(101)-oriented alpha-cristobalite SiO₂ with 4.9 Q3 Si-OH surface sites per nm², gain peak (mostly the bend of OH bonded to Si) in the infrared difference spectrum (after less before, reacting groups only, field normal to the surface, 20 cm-1 line width) of the step Ge-O-H* + Hf(NMe2)4 → Ge-O-Hf(NMe2)3* + HNMe2 (earlier: GeCl4 binds at O-H and loses Cl as HCl, then H2O replaces the grafted group's Cl with OH, releasing HCl (three times)), 1.6 nm² cell by r²SCAN+rVV10 (remark: such values missed their lab check in r2SCAN+rVV10; the product may have lower forms) -> band position (harmonic approximation) 1119 cm^-1